First-principles data

compound; space group; system; theory; remark; result; experiment
Zn2SiGeP2Sb2; P1; superlattice, 1/1 stacking; MS0; -; harmonic average of the effective mass of holes over crystal directions 0.188 m_0; -
NiO2; -; sheet, two layers, turned 180°, O over Ni; LDA; -; bilayer E_bind per unit area 0.173 J/m^2; -
Zr2PtCo3Ge4; P-4m2; -; MACE-MPA-0 (machine-learned potential); -; compression modulus 172 GPa; -
BaSbO3; C2/m; -; HSE06; -; ΔEf -2.07 eV atom⁻¹; -
wurtzite MgSe; -; -; r²SCAN; -; theoretical bandgap energy 3.36 eV; MgSe (zincblende, F-43m): band gap 4.0 eV
Ni3Pd3Sn2; Pmm2; superlattice, 1/1 stacking; r²SCAN; -; average distance between Pd and its 12 nearest neighbours 2.743 angstrom; -
Rb2SrCaAs2; P-4m2; -; PET-OMat-S (machine-learned potential); -; compression modulus 19 GPa; -
D022 TaAl3; I4/mmm; -; r²SCAN; -; ΔEf -0.37 eV atom⁻¹; formation enthalpy -26.1 kcal/mol, or -0.283 eV/atom (298 K)
ZnSiAsP; P-4; 2 + 2 superlattice; PBEsol; -; harmonic average of the effective mass of holes over crystal directions 0.232 m_0; -
Ni6CuAu; P2/m; superlattice, 1/1 stacking; PBEsol; -; net magnetization 0.38 μB/atom; -
Pt10InPb; Pmmm; -; PBEsol; -; DOS within ~0.4 eV of EF 0.851 states/eV per atom; -
Cs2HfF4Br2; C2/m; -; HSE06; doubtful: it relaxed to a cell whose proportions differ from the given one's by over 8%; theoretical bandgap energy 6.14 eV; -
LaCoCuSi2; P4/nmm; -; PBEsol+DMFT; -; theoretical bandgap energy 0.00 eV; -
ScCo2Al2; I4/mmm; -; WC; -; DOS within ~0.4 eV of EF 0.661 states/eV per atom; -
SrNiSn; C2/m; -; PBEsol; -; ΔEf -0.49 eV atom⁻¹; -
VB; Pnma; -; r²SCAN; -; DOS within ~0.4 eV of EF 0.281 states/eV per atom; -